First-principles data

a free-standing (112) film of 6 cation layers cut from anatase (I41/amd) TiO2, with 1 × (O added as a peroxide) on each face per 29 Å² cell by HSE06 on r2SCAN+rVV10 geometries (remark: not checked against measurements; these methods wrongly put other TiO2 phases below rutile) → E − E(bulk P42/mnm rutile + free O2) at 0 K 266.8 meV per cation, relative energy of the corresponding bulk phase (bulk rutile, P42/mnm, taken as zero) -91.7 meV per cation